formula	functional	volume per atom [Å3/atom]
face-centered cubic Ar	LDA	30.1